{"formula": "As5La6Se", "sg": "C2/m", "case": "temperature: 1800", "xc": "PET-MAD", "CTE anisotropy Δα (max − min over a, b and c) between 300 K and 1800 K, from MD using a universal MLIP [×10⁻⁶ K⁻¹]": 0.3}